{"formula": "dissociation of adsorbed WCl₅ into WCl₄* and Cl* on Si-terminated WSi₂(112) (tetragonal phase) bearing 4.8 CH₃ per nm²", "case": "in-plane cell area 1.24 nm²", "xc": "optB88-vdW//rev-vdW-DF2", "remark": "the same calculation in rev-vdW-DF2 missed its lab check on clean surfaces' barriers; an adsorbed state may be short-lived; the surface itself rearranges; the layer rearranges into a higher form than its reference, and a lower one may exist; getting through the layer probably has a higher barrier", "reaction barrier measured from the adsorbed reactant [eV]": 0.75}
{"formula": "adsorbed CH₃CH₂CH₂ → adsorbed CH₃CHCH₂ + adsorbed H on θ-CuAl₂(101) with Al/Cu termination", "xc": "r2SCAN+rVV10//rev-vdW-DF2", "remark": "the same calculation in rev-vdW-DF2 missed its lab check", "reaction barrier measured from the adsorbed reactant [eV]": 1.32}
{"formula": "formation of Ir(CO)₃* and CH₂CHCH₂* from Ir(CH₂CHCH₂)(CO)₃* on iridium (111) precovered with CO at an areal density of 5.6 × 10¹⁴ cm⁻²", "case": "in-plane cell area 1.61 nm²", "xc": "rev-vdW-DF2", "remark": "this method missed its lab check on clean surfaces' barriers; a bond is so stretched that an adsorbate may be little more than its pieces; a ligand is bound by another atom than usual; an adsorbed state may be short-lived; the barrier may be far too high, as the path may not begin at the reactant's lowest pose", "reaction barrier measured from the adsorbed reactant [eV]": 1.18}
{"formula": "surface reaction Ta(NH₂)I₅(a) → Ta(NH)I₅(a) + H(a) on the N termination of ε-TaN(101̄1)", "xc": "r2SCAN+rVV10//rev-vdW-DF2", "remark": "the same calculation in rev-vdW-DF2 missed its lab check; only an estimate, as no saddle converged", "reaction barrier measured from the adsorbed reactant [eV]": 0.38}
{"formula": "CH₃CH(CH₂)CH₃ elimination from surface-bound Al(CH₃CH(CH₂)CH₃)3Br, giving adsorbed Al(CH₃CH(CH₂)CH₃)2Br and adsorbed CH₃CH(CH₂)CH₃, on Al-terminated D023 ZrAl₃(110)", "xc": "r2SCAN+rVV10//rev-vdW-DF2", "remark": "the same calculation in rev-vdW-DF2 missed its lab check; only an estimate, as no saddle converged", "reaction barrier measured from the adsorbed reactant [eV]": 0.36}
{"formula": "Rh(CH₂CHCH₂)(CH₂CHCH)* → Rh(CH₂CHCH₂)* + CH₂CHCH* step on a mixed Al/Rh-terminated RhAl(110) slab carrying 3.0 co-adsorbed I per nm²", "case": "in-plane cell area 1.01 nm²", "xc": "RPBE//rev-vdW-DF2", "remark": "the barrier may be too high, as the path starts above the reactants' lowest state; the saddle has no imaginary mode on a rigid slab; the barrier may be too low, as DFT didn't follow the whole path", "reaction barrier measured from the adsorbed reactant [eV]": 1.47, "reverse barrier referenced to the products adsorbed separately [eV]": 1.36}
{"formula": "cleavage of Si₃H₈* into SiH₃SiH₂SiH₂* + H* on a δ-Ni₂Si(100) slab (cell axes b < a < c) terminated by Ni and pre-covered by 5.7 Cl per nm²", "case": "in-plane cell area 1.05 nm²", "xc": "r2SCAN+rVV10//rev-vdW-DF2", "remark": "the same calculation in rev-vdW-DF2 missed its lab check on clean surfaces' barriers; an adsorbed state may be short-lived; it may split as it lands", "reaction barrier measured from the adsorbed reactant [eV]": 0.01}
{"formula": "reaction MoH2Cp2* → MoH2(Cp)* + (Cp)* on Si-terminated tetragonal MoSi2(112) precovered with 3.6 N(CH3)2 per nm²", "case": "in-plane cell area 1.65 nm²", "xc": "RPBE//rev-vdW-DF2", "remark": "a lower path may have been missed; DFT didn't follow the whole path; the reactant is unbound in this method, so this means little", "reaction barrier measured from the adsorbed reactant [eV]": 1.77}
{"formula": "reaction Mo((CH3)3CN)2(N(CH3)2)2* → Mo((CH3)3CN)2(N(CH3)2)* + N(CH3)2* on Mo(321) precovered with 3.0 N(CH3)2 per nm²", "case": "in-plane cell area 1.67 nm²", "xc": "r2SCAN+rVV10//rev-vdW-DF2", "remark": "the same calculation in rev-vdW-DF2 missed its lab check on clean surfaces' barriers; the program warned about an electronic state; an adsorbed state may be short-lived", "reaction barrier measured from the adsorbed reactant [eV]": 0.58}
{"formula": "elementary step SiCH₃* → CH₃* + Si* over the Ti₅Si₃(0001) facet terminated by both silicon and titanium", "xc": "optB88-vdW//rev-vdW-DF2", "remark": "the same calculation in rev-vdW-DF2 missed its lab check; the program warned about an electronic state; the barrier may be too low, as DFT didn't follow the whole path", "reaction barrier measured from the adsorbed reactant [eV]": 1.03}
{"formula": "the reaction NiCp2* → Ni(Cp)* + (Cp)* on Ni/Si-terminated NiSi(111) precovered with 5.2 CH3 per nm²", "case": "1.54 nm² cell", "xc": "RPBE//rev-vdW-DF2", "remark": "a lower path, on which other bonds change too, may exist; DFT didn't follow the whole path; the saddle is mainly another motion than the bond's breaking; the reactant is unbound in this method, so this means little", "reaction barrier measured from the adsorbed reactant [eV]": 2.60}
{"formula": "Ru(dmpd)2* → Ru(CH₃C(CH₂)CHC(CH₂)CH₂)(dmpd)* + H* on Ru(101̄5) + 5.9 NH/nm²", "case": "1.69 nm² cell, dmpd: 2,4-dimethylpentadienyl", "xc": "rev-vdW-DF2", "remark": "this method missed its lab check on clean surfaces' barriers; the layer rearranges into a higher form than its reference, and a lower one may exist; the search may have missed a lower arrangement of the layer", "reaction barrier measured from the adsorbed reactant [eV]": 0.51, "apparent activation barrier, referenced to the gas-phase reactant [eV]": -1.24, "ΔΔE_TS (covered − clean, each vs. gas phase) [eV]": 2.78}
{"formula": "bond-breaking step CH₃CH₂OH* → CH₂CH₂OH* + hydrogen adatom on rhodium (111) with a preadsorbed CH₂CHCH₂ density of 3.0 nm⁻²", "case": "in-plane cell area 1.01 nm²", "xc": "rev-vdW-DF2", "remark": "this method missed its lab check on clean surfaces' barriers", "reaction barrier measured from the adsorbed reactant [eV]": 0.88, "reverse barrier referenced to the products adsorbed separately [eV]": 0.67}
{"formula": "I abstraction from adsorbed SiI₃OC(CH₃)(CHC(CH₃)(O)), giving SiI₂OC(CH₃)(CHC(CH₃)(O))* + I*, on Co/Si-terminated CoSi₂(110)", "xc": "rev-vdW-DF2", "remark": "this method missed its lab check; a lower, chelated state may have been missed; the saddle has no imaginary mode on a rigid slab", "reaction barrier measured from the adsorbed reactant [eV]": 0.21}
{"formula": "the reaction AlF2* → AlF* + F* on Al/Ru-terminated RuAl(110)", "xc": "RPBE//rev-vdW-DF2", "remark": "the top lies below the separated reactants or products", "reaction barrier measured from the adsorbed reactant [eV]": 0.47}
{"formula": "dissociation step cyclo[CH₂CHCHCHCHCH]_ads → C₆H₆_ads + H_ads on the Pt(111) slab", "xc": "RPBE//rev-vdW-DF2", "reaction barrier measured from the adsorbed reactant [eV]": 0.82}
{"formula": "elementary step SiHBr₂* → SiHBr* + Br* on the Si-terminated (210) surface of HfSi (cell with b < c < a)", "xc": "RPBE//rev-vdW-DF2", "reaction barrier measured from the adsorbed reactant [eV]": 0.09}
{"formula": "reaction Al(EtCp)(CH3)2* → Al(EtCp)(CH3)* + CH3* on Al-terminated NiAl(100)", "xc": "optB88-vdW//rev-vdW-DF2", "remark": "the same calculation in rev-vdW-DF2 missed its lab check; an adsorbate's ring lies on the surface, and has nearly left its metal", "reaction barrier measured from the adsorbed reactant [eV]": 0.48}
{"formula": "reaction Sc(MeCp)3* → Sc(cyclo[C(CH2)CHCHCHCH])(MeCp)2* + H* on Al/Sc-terminated Al3Sc(111) precovered with 6.9 CH3 per nm²", "case": "in-plane cell area 2.03 nm²", "xc": "optB88-vdW//rev-vdW-DF2", "remark": "the same calculation in rev-vdW-DF2 missed its lab check on clean surfaces' barriers; the surface itself rearranges; the layer rearranges into a higher form than its reference, and a lower one may exist", "reaction barrier measured from the adsorbed reactant [eV]": 1.37, "apparent activation barrier, referenced to the gas-phase reactant [eV]": 0.56}
{"formula": "SiH₂I₂(ads) → SiH₂I(ads) + I(ads) over EtCp-precovered (1.9 per nm²) Co/Si-terminated CoSi(100)", "case": "in-plane cell area 1.56 nm²", "xc": "r2SCAN+rVV10//rev-vdW-DF2", "remark": "the same calculation in rev-vdW-DF2 missed its lab check on clean surfaces' barriers; it may split as it lands; the barrier may be too low, as DFT didn't follow the whole path; the slab's lower magnetic state isn't used", "reaction barrier measured from the adsorbed reactant [eV]": 0.81}
{"formula": "dissociation step *Hf(HCl)(NH₂)Cl₂ → *Hf(NH₂)Cl₂ + *HCl on the (100) facet of HfN terminated by both Hf and N", "xc": "rev-vdW-DF2", "remark": "this method missed its lab check; freeing the products takes more than this barrier; a reactant or product has no intact minimum; further bonds break past the saddle", "reaction barrier measured from the adsorbed reactant [eV]": 0.24}
{"formula": "the reaction Si2Cl6* → 2 SiCl3* on Si-terminated NiSi2(111) precovered with 15.6 Si per nm²", "case": "1.15 nm² cell", "xc": "r2SCAN+rVV10//rev-vdW-DF2", "remark": "the same calculation in rev-vdW-DF2 missed its lab check on clean surfaces' barriers; a lower path, on which other bonds change too, may exist; only an estimate, as no saddle converged; further bonds break past the saddle", "reaction barrier measured from the adsorbed reactant [eV]": 2.73, "apparent activation barrier, referenced to the gas-phase reactant [eV]": 2.27}
{"formula": "formation of MoO(NH₂)Cl₃* and HCl* from MoO(HCl)(NH₂)Cl₃* on the Mo/N-terminated (001) facet of β-phase Mo₂N", "xc": "RPBE//rev-vdW-DF2", "remark": "only an estimate, as no saddle converged; the top lies below the separated reactants or products", "reaction barrier measured from the adsorbed reactant [eV]": -0.30}
{"formula": "surface reaction Al(dmap)(CH₃)* -> Al(CH₃)* + dmap* over the Al-terminated (101̄1) surface of Ni₂Al₃", "case": "dmap: 1-dimethylamino-2-propoxide", "xc": "optB88-vdW//rev-vdW-DF2", "remark": "the same calculation in rev-vdW-DF2 missed its lab check; DFT didn't follow the whole path", "reaction barrier measured from the adsorbed reactant [eV]": 0.98}
{"formula": "reaction SiHCl3* → SiHCl2* + Cl* on Si-terminated IrSi(011) (axes b < a < c) precovered with 3.8 PF3 per nm²", "case": "in-plane cell area 1.57 nm²", "xc": "r2SCAN+rVV10//rev-vdW-DF2", "remark": "the same calculation in rev-vdW-DF2 missed its lab check on clean surfaces' barriers; a lower path, on which other bonds change too, may exist", "reaction barrier measured from the adsorbed reactant [eV]": 1.20, "apparent activation barrier, referenced to the gas-phase reactant [eV]": 0.80}
{"formula": "SiH₃Cl* scission to SiH₂Cl* + H* on Si-terminated RhSi (011) (MnP structure type, axis convention b < a < c) precovered by 10.1 F nm⁻²", "case": "in-plane cell area 1.58 nm²", "xc": "rev-vdW-DF2", "remark": "this method missed its lab check on clean surfaces' barriers; the surface itself rearranges; the layer rearranges into a lower form than its reference; an adsorbed state may be short-lived; the layer has a lower arrangement that the search missed; the saddle has no imaginary mode on a rigid slab; counts from the reactant's rearranged layer; may include a further rebuilding of the surface; the saddle is mainly another motion than the bond's breaking", "reaction barrier measured from the adsorbed reactant [eV]": 0.06}